When BaCaZn2Bi2H2 (space group Pm, monoclinic) (1:1 superlattice) is calculated with DFT-r2SCAN, the directionally averaged hole effective mass (harmonic mean) is 0.107 mₑ. We ran DFT (LDA) on CsKCAs2 (space group Cm) (1 + 1 superlattice) (remark: doubtful) and found that its directionally averaged hole effective mass (harmonic mean) is 1.085 mₑ.